First-principles data

According to r2SCAN ΔSCF on r2SCAN+rVV10 geometries, a Cl atom (bonded to Si of the surface; one of 2 alike) of reacted Cl2 (split into 2 × Cl (on Si)) on (OH + H)/Si(100)-(2×1) (one pair per dimer, all OH on one side of the row) (adsorbate coverage of 0.85 per nm²) (remark: other products may be lower) has a Cl 2p3/2 core ionization energy (relative to the vacuum level of the surface with no adsorbate, calibrated using one experimental peak) of 203.80 eV. At the r2SCAN ΔSCF on r2SCAN+rVV10 geometries level, a Cl atom (in Cl2Ge; bonded to Ge) of reacted GeCl4 (split into Cl2Ge (on O and Ru) and 2 × Cl (on Ru)) on Ru(0001)-(2×2) with 0.25 ML of O in hcp sites (adsorbate coverage of 0.99 per nm²) (remark: its lab check passed, but had no case like this; other products may be lower) shows a BE(Cl 2p3/2) relative to the Fermi edge with single-line experimental calibration of 198.47 eV.